Simulation summary

According to r2SCAN, Sn3ZnCs2Se8 (P212121, No. 19) has a cohesive energy of 3.16 eV per atom. At the r2SCAN level, palmierite-type strontium orthophosphate shows a cohesive energy of 5.84 eV per atom. At the r²SCAN+rVV10 level, Be2SiO4 (R-3) shows a cohesive energy of 6.48 eV per atom. At the r2SCAN level, 413 MAX phase Ti4AlN3 shows a cohesive energy of 6.22 eV per atom. At the r2SCAN level, VCuRb2S4 (Fddd, No. 70) shows a cohesive energy of 3.95 eV per atom. At the RPA level, nickel(II) carbonate (NiCO3) (R-3c, No. 167) (at the r2SCAN+U geometry) shows a cohesive energy of 5.13 eV per atom. According to r2SCAN, Li2BeF4 (R-3) has a cohesive energy of 4.81 eV per atom. In the lab, AlCl3 (C2/m) shows a cohesive energy of 1395.6 kJ/mol (298 K, enthalpy of atomisation at 298.15 K). According to diffusion Monte Carlo, AlCl3 (C2/m) (on the r2SCAN+rVV10 structure) has a cohesive energy of 3.72 eV per atom. At the r2SCAN level, Tl2Te3 (Cc) shows a cohesive energy of 2.40 eV per atom. According to RPA, B2 ScAl (Pm-3m) (on the r2SCAN structure) has a cohesive energy of 4.04 eV per atom. According to r²SCAN+rVV10, Ba2HgS5 (Pnma) has a cohesive energy of 3.95 eV per atom. According to r2SCAN, type-II clathrate Na3Si17 has a cohesive energy of 4.13 eV per atom. At the r²SCAN+rVV10 level, CeRhAs (Pnma) shows a cohesive energy of 5.65 eV per atom. In experiments on InI (Cmcm), the cohesive energy is 2.35 eV per atom. According to diffusion Monte Carlo, indium monoiodide (InI) (Cmcm, No. 63) (structure relaxed with r2SCAN+rVV10) has a cohesive energy of 2.45 eV per atom. According to r²SCAN+rVV10, rock salt indium(II) telluride has a cohesive energy of 2.97 eV per atom. At the r2SCAN level, AgPdI3O9 (P-1, No. 2) shows a cohesive energy of 2.90 eV per atom. Experimentally, SrF2 (Fm-3m) has a cohesive energy of 367.1 kcal/mol. According to diffusion Monte Carlo, cubic SrF2 (Fm-3m) (on the r2SCAN structure) has a cohesive energy of 5.42 eV per atom. According to r²SCAN+rVV10, sodalite-type WAl6Ca4O16 (I-43m, No. 217) has a cohesive energy of 6.35 eV per atom. According to r2SCAN, Ruddlesden-Popper Sr2TiO4 (I4/mmm) has a cohesive energy of 6.14 eV per atom. At the r2SCAN level, Au2Zr (I4/mmm, No. 139) shows a cohesive energy of 4.79 eV per atom. At the r2SCAN level, beryllium hexaaluminate (BeAl6O10) (P21/c, No. 14) shows a cohesive energy of 6.43 eV per atom. According to r²SCAN+rVV10, D023 hafnium trialuminide has a cohesive energy of 4.92 eV per atom. In experiments on Na2Te (Fm-3m), the cohesive energy is 2.52 eV per atom (heats of formation). According to r2SCAN, antifluorite disodium telluride has a cohesive energy of 2.61 eV per atom. At the r2SCAN level, Bi3TeO9B (P63, No. 173) shows a cohesive energy of 4.46 eV per atom. According to r2SCAN, yttrium vanadate (YVO4) (I41/amd, No. 141) has a cohesive energy of 6.65 eV per atom. As measured, MoO3 (Pnma) has a cohesive energy of 5.5367 eV per atom (rhombic, 0 K). At the RPA level, orthorhombic molybdic oxide (structure relaxed with r2SCAN+rVV10) shows a cohesive energy of 5.31 eV per atom. At the r2SCAN level, Bi2CdS4 (C2/m) shows a cohesive energy of 3.01 eV per atom. At the r²SCAN+rVV10 level, Ruddlesden-Popper Zr2Ba3S7 (P42/mnm, No. 136) shows a cohesive energy of 5.56 eV per atom. In the lab, GaSb (F-43m) shows a cohesive energy of 139 kcal/mol (four-coordinate structure). According to AFQMC, zinc blende gallium(III) antimonide (F-43m, No. 216) (structure relaxed with r2SCAN+rVV10) has a cohesive energy of 3.11 eV per atom. According to r2SCAN, CsScSe2O6 (Pnma, No. 62) has a cohesive energy of 4.56 eV per atom. At the r2SCAN level, Ga2Y (P6/mmm, No. 191) shows a cohesive energy of 4.04 eV per atom. According to diffusion Monte Carlo, grossite CA2 (geometry optimized with r2SCAN) has a cohesive energy of 6.34 eV per atom.